Calculated properties

bismuth oxyselenide (space group No. 139), +0.75% [100] uniaxial strain | HSE06 | calculated band gap: 1.06 eV
Mg2CdGeSe4 (space group Cm) | r2SCAN | calculated band gap: 0.00 eV
CoIr₂Si₃Ti₃ (space group No. 156) | vdW-DF | calculated band gap: 0.00 eV
C₁₆H₁₀HgN₄O₂ (space group No. 2), under an applied pressure of 2 GPa | r2SCAN+D3(BJ) | calculated band gap: 1.80 eV